Calculated properties

According to LAK ΔSCF on r²SCAN geometries, an O atom (neighbours Ga at 1.85 Å (which has 5 O), Ga at 1.89 Å (5 O), Zn at 2.18 Å (4 O); 2.87 Å from the defect) at an O vacancy holding one H (charge -1; as H on metal; the missing O was bonded to 1 In, 1 Ga and 1 Zn; nearest metals In at 1.8 Å, Zn at 2.1 Å, Ga at 2.3 Å, In at 3.2 Å and In at 3.3 Å) in amorphous In-Ga-Zn oxide (In:Ga:Zn = 2:3:1) (remark: not checked against measurements; a learned potential made the glass; it may ionize in a larger cell; metals trap two of the electrons, and in HSE06 such forms are almost never as stable as charge +1; includes a lasting rearrangement of the glass; without the cell's charged background, about 0.2 eV higher per unit of positive charge) has an O 1s core-level shift (CLS) from the mean O binding energy in the pristine film of -0.28 eV. According to ωB97M-V//ωB97X-D3(BJ), the gas-phase reaction Pt(CH<sub>3</sub>)F(CO)<sub>2</sub> + HF → PtF<sub>2</sub>(CO)<sub>2</sub> + CH<sub>4</sub> (remark: this method missed its lab check on transition metals' reaction enthalpies) has a ΔH<sub>rxn</sub> at 298 K of 0.5 kJ/mol, a reaction Gibbs free energy (T = 100 °C, p = 1 bar) of 6.2 kJ/mol, a reaction Gibbs free energy (T = 200 °C, p = 1 bar) of 7.4 kJ/mol, a reaction Gibbs free energy (T = 300 °C, p = 1 bar) of 8.8 kJ/mol and a reaction Gibbs free energy (T = 400 °C, p = 1 bar) of 10.2 kJ/mol. According to B2GP-PLYP-D3(BJ)//ωB97X-D3(BJ), electron-attachment-induced dissociation of gaseous ScCl<sub>3</sub>(thf) into Cl and a loose complex of fragments with overall formula ScCl<sub>2</sub>(thf)⁻ (thf: tetrahydrofuran) (remark: not checked against measurements; another form is lower in this method) has a thermodynamic threshold (T = 0 K) of 5.45 eV. At the RPBE//rev-vdW-DF2 level, a Si<sub>3</sub>H<sub>8</sub> adsorbate on Si-terminated NbSi<sub>2</sub>(10-12) bearing 9.1 Cl atoms nm⁻² (periodic surface cell of 1.53 square nanometres) (remark: the same calculation in rev-vdW-DF2 missed its lab check on clean surfaces; the surface itself rearranges; an adsorbed state may be short-lived; it may split as it lands; the layer has a lower arrangement that the search missed; the search may have missed a lower arrangement of the layer; may include a further rebuilding of the surface; it binds differently on the clean surface) shows an adsorption energy penalty vs. the clean surface (positive = weaker binding) of 0.50 eV. According to r²SCAN+rVV10 + transition-state theory with a kT/h prefactor, V_O near the HfO<sub>2</sub>/Si(001) interface (1.1 Å into the amorphous HfO2 from interface 1, the upper (001) face of Si against HfO2, total charge 0, reaction: the O vacancy + H2 → 2 H on its cations) (remark: one path at one site in one model; the bonds that change differ from those named; more than one step, with one saddle converged; not checked against measurements) has a log10 of the ZPE-corrected reverse rate constant in s⁻¹ at 125 °C of 0.8 and a log10 of the ZPE-corrected reverse rate constant in s⁻¹ at 400 °C of 6.0. At the DFT (r2SCAN) level, layered hexagonal (held flat) GaN with Fe on 4.17% of the cation sites (stress-free, one quasi-random Ga46Fe2N48 cell) (remark: not checked against measurements) shows a unit-cell edge length a of 3.306 Å and a c-axis lattice constant of 4.736 Å. At the r²SCAN with semicore states level, an In atom (bonded to 5 O at 2.07 to 2.25 Å) in amorphous indium zinc oxide with an atomic In:Zn ratio of 1:2 (quenched sample no. 6, free of defects) (remark: such values missed their lab check, which had only other elements; a learned potential made the glass) shows a ¹¹⁵In quadrupolar coupling constant C_Q of -244 MHz. According to r²SCAN+rVV10, polar orthorhombic (Pca21) HfO2 with Gd on 6.25% of the cation sites and compensating vacancies on 1.56% of the O sites ((111) film at +2% biaxial strain, one quasi-random Hf30Gd2O63 cell, uniform polarization reversal with the polar and spacer layers swapping roles) (remark: not checked against measurements; another path to the same state is lower) has a ferroelectric switching energy barrier of 70.4 meV per formula unit. According to DFT (r2SCAN), Cu substituting for Mo at the (114)[1-10] symmetric tilt grain boundary in C11b MoSi2 (substituting on the most open Mo site, one solute atom per 0.81 nm²) (remark: not checked against measurements) has a segregation energy relative to a substitutional site in bulk MoSi<sub>2</sub> (negative = favorable segregation) of -1.88 eV. At the binary-encounter-Bethe (BEB) theory on G0W0 levels//ωB97X-D3(BJ) level, gaseous V(NH2) (name: amidovanadium) (remark: not checked against measurements) shows a σ<sub>max</sub> (total electron-impact ionization) of 8.43 Å² and an E(σ<sub>max</sub>) for electron-impact ionization of 70 eV. At the r²SCAN + a Boltzmann size-effect model level, monoclinic cobalt monogermanide ((110)-oriented single crystal, current in the (110) plane at 90° to [001], completely diffuse boundary scattering at the surfaces) (remark: not checked against measurements; its bulk resistivity comes from a calculation that missed its lab check) shows a square-wire resistivity at 295 K and 5 nm linewidth of 127 micro-ohm cm, a square-wire resistivity at 295 K and 10 nm linewidth of 85.3 micro-ohm cm and a square-wire resistivity at 295 K and 20 nm linewidth of 64.4 micro-ohm cm. According to ωB97M-V//ωB97X-D3(BJ), the entrance-channel complex of the gas-phase Ti(OH)<sub>2</sub>I<sub>2</sub> + H<sub>2</sub>O → Ti(OH)<sub>3</sub>I + HI protolysis (in the singlet electronic state) (remark: not checked against measurements) has a relative enthalpy ΔH at 298 K (isolated reactants taken as zero) of -46.2 kJ/mol.